First-principles data

Q: What does PET-OMat-S (machine-learned potential) give for Cd8Mg2SeSTe8 (space group P1) (at 3 GPa)?
A: The volume per atom is 31.7 Å3/atom.

Task: estimate the GGA-PBEsol result for InScTe2 (space group R-3m, rhombohedral).
Answer: volume per atom 29.0 Å3/atom